First-principles data

Task: estimate the PBEsol ΔSCF on r²SCAN+rVV10 geometries result for a Si atom (in C2H9N2Si; bonded to H and 2 N, and to O of the surface) of the adsorbed product of the step O-SiH(NMe2)2* + NH3 → O-SiH(NH2)(NMe2)* + HNMe2 (earlier: SiH(NMe2)3 binds at O-H and loses NMe2 as HNMe2) on α-cristobalite SiO2(101) with 4.9 single silanols per nm² (coverage 0.61 per nm²) (remark: not checked against measurements; the product may have lower forms).
Answer: Si 2p3/2 BE shift relative to Si bonded to H and 3 N in gaseous SiH(NMe2)3 1.38 eV

Q: What does r²SCAN+rVV10 give for the 180° domain wall on (110) in polar orthorhombic (Pca21) HfO2 (with the tetragonal pattern kept and the polar layers in register) (remark: not checked against measurements)?
A: The γ_DW is 395.6 mJ/m², the barrier for the whole wall to move one step with oxygen crossing the cation plane is 780.1 mJ/m² and the ΔP across the wall, with O crossing the cation plane is 136.1 μC/cm2.

Task: estimate the r2SCAN meta-GGA result for an H atom (of a hydroxyl; nearest O at 0.979 and 1.86 Å; its O has In at 2.14 Å (which has 5 O), In at 2.25 Å (5 O)) at interstitial H (charge +1; as a hydroxyl; nearest metals In at 2.6 Å, In at 2.6 Å, In at 2.6 Å, Zn at 2.7 Å and Zn at 3.0 Å) in amorphous InGaZnO4 cooled from the melt at 3 K/ps (remark: such values missed their lab check, which had only other elements; a learned potential made the glass).
Answer: quadrupolar coupling C_Q(²H) 0.251 MHz and electric field gradient asymmetry parameter 0.03

Q: What does r²SCAN molecular dynamics give for one impact of a neutral 25 eV Xe atom on F/Si(100) at a coverage of 13.5 atoms/nm² (starting from the clean p(2×2) buckled-dimer surface) (incident along the normal, aimed at a point 0.1 Å from the highest Si atom, on a line that passes 1.30 Å from F 0.8 Å above the top and 1.50 Å from F 0.6 Å above the top, slab at 0 K, depths below the host's highest atom, negative above it) (remark: the slab is thin for this impact; one trajectory, not a mean)?
A: The projectile depth after 1.3 fs is -4.15 Å, the projectile depth after 11.6 fs is -3.52 Å, the projectile depth after 22.4 fs is -2.88 Å, the projectile depth after 33.8 fs is -2.23 Å, the projectile depth after 44.3 fs is -1.75 Å and the projectile depth after 49.6 fs is -1.57 Å.

Task: estimate the PBEsol ΔSCF on r²SCAN+rVV10 geometries result for a surface Ru atom (bonded to 2 H and 9 Ru; level with the adsorbate-free surface's top heavy atom) beside reacted SiH2(NEt2)2 (turned into C8H23N2Si (with H from the slab, on Ru)) on Ru(0001), with a full layer of H in fcc hollows (coverage 0.63 per nm²) (remark: its lab check passed, but had no case like this; other products may be lower).
Answer: Ru 3d5/2 core-level binding energy (CLBE, Fermi-level reference, aligned to one measured peak) 279.67 eV and E_B(Ru 3d5/2) − E_B(substrate Ru 3d5/2) -0.32 eV

Task: estimate the HSE06 hybrid DFT result for H interstitial near the interface between Al2O3 and As-terminated GaAs(001) (8.8 Å into the GaAs from interface 1, the upper As-terminated (001) face of GaAs against Al2O3, bonded to 1 As + 1 Ga at charge +1, bonded to 1 Ga at charge -1) (remark: one site in one model; a metastable level; this method missed its lab check).
Answer: thermodynamic charge-state transition energy (0/-1) measured from the valence band top of amorphous Al2O3 4.26 eV and (0/-1) charge transition level below the CBM of amorphous Al2O3 1.18 eV

Q: What does r2SCAN meta-GGA give for Al-site Ge paired with Al-site Y in alpha-Al2O3 (space group R-3c) (charge -1)?
A: The Bader charge on a single Al atom at 4.1 Å from the defect centre is 2.52 e.

Task: estimate the rev-vdW-DF2//r²SCAN+rVV10 result for the etch step HBr(g) → Br (on 1 Zr) + H (on 1 O), with the surface's Zr-F and Zr-F formed, and O-Zr and Zr-F parted (HBr splitting its H-Br bond, starting over Zr and O) on fluorinated monoclinic ZrO2(-111), with 18.0 F per nm² (1.33 nm² cell) (remark: not checked against measurements; a higher saddle may lie on the way; a lower path may exist; the saddle covers only a later part of the step; the surface is metastable, as it has a lower form).
Answer: E_act (adsorbed reactants → TS) 0.94 eV, ΔE_TS vs. isolated reactants 0.65 eV and largest energy rise from any state to a later one on the reaction profile (overall barrier) 0.94 eV